Calculated properties

amorphous In-Zn oxide (In:Zn = 1:3), Zn atom (bonded to 5 O; 2.56 Å from the defect) at interstitial H (charge +1; as a hydroxyl; nearest metals Zn at 2.3 Å, Zn at 2.4 Å, Zn at 2.4 Å, Zn at 2.6 Å and Zn at 2.6 Å) | LAK on r²SCAN geometries (remark: such values missed their lab check; a learned potential made the glass; the sign means little, as η is near 1) | ⁶⁷Zn C_Q: 9.9 MHz